Calculated properties

crystal	case	method	remark	result
O vacancy near the amorphous SiO$_{2}$/β-Ga$_{2}$O$_{3}$($\bar{2}$01) interface	0.9 Å from interface 2 on the β-Ga$_{2}$O$_{3}$ side, 3-fold Ga-coordinated site	r2SCAN meta-GGA	one site in one model; not converged with the cell's size; the same calculation in HSE06 missed its lab check	effective correlation energy U (charge +1) -0.82 eV
W on Si's site near the interface of SiO2 on Si(001) (model 3)	1.4 Å into the amorphous SiO2 from interface 2, at a site bonded to 4 O, Fermi level at the VBM of Si, against bcc W and Si	r2SCAN meta-GGA	one site in one model; includes a wider rearrangement of the stack; not checked against measurements	formation energy (charge -1) 6.29 eV
α-cristobalite SiO$_{2}$(101) surface with 4.9 single silanol groups per nm²	band of the torsion of OH bonded to Si (mixed with the bend of OH bonded to In; one mode per cell) at the reacting site before the step In-O-H* + HfCl4 → In-O-HfCl3* + HCl (earlier: InMe3 binds at O-H and loses Me as CH4, then H2O replaces the grafted group's Me with OH, releasing CH4 (twice)), supercell cross-section 1.6 nm²	DFT (PBEsol)	not checked against measurements; less sure, as it couples to atoms that were held	infrared intensity (per cell, field normal to the surface) 3.8 km/mol
Si	Al$_{i}$, net charge: +2, unpaired electrons: 1, free-carrier scattering omitted	HSE06 (partly with r²SCAN force constants) + T-matrix and Boltzmann transport	the same calculation in r2SCAN missed its lab check on dopants that give free carriers; leaves out scattering by the defect's spin or reorientation	threshold defect concentration (lowering the lattice thermal conductivity at 300 K by 10%) 1.4e+19 cm⁻³; threshold defect concentration (lowering the lattice thermal conductivity at 300 K by 50%) 2.9e+20 cm⁻³